Simulation summary

Q: What does r2SCAN ΔSCF on r2SCAN+rVV10 geometries give for a surface Al atom (bonded to 3 O, and to O of the adsorbate; 0.4 Å above the adsorbate-free surface's top heavy atom) beside intact adsorbed AlMe2(OiPr) on bare α-Al2O3 (0001) substrate (coverage 0.73 × 10¹⁴ cm⁻²) (remark: its lab check passed, but had no case like this; its calibration, in a metal, may not carry over; at best metastable, as a reacted form is lower)?
A: The core-level Al 2p3/2 binding energy (from the vacuum level of the adsorbate-free surface, calibrated to one measured line) is 78.88 eV.